{"formula": "triclinic PdTeBr₂", "sg": "P1̄", "xc": "a photodiode's simulation (drift-diffusion, with HSE06's gap and carriers and r²SCAN+rVV10's spectrum)", "remark": "for evenly absorbed light, since the calculation absorbs none", "photodiode bandwidth [GHz]": 4.72, "saturation current density [A/cm²]": 3482.1}